DFT results

VPt (space group P4/mmm); PBEsol; lowest optical phonon at the zone centre (negative if imaginary): 175.5 cm⁻¹
Pd-Au-Cu-Sn compound Pd4AuCuSn2 (space group Amm2); SevenNet-l3i5 (machine-learned potential); lowest optical phonon at the zone centre (negative if imaginary): 31.12 cm⁻¹
L12 PbPt3; WC; lowest optical phonon at the zone centre (negative if imaginary): 76.73 cm⁻¹
Sn2Si2Ge (space group R3m); r2SCAN; lowest optical phonon at the zone centre (negative if imaginary): 38.32 cm⁻¹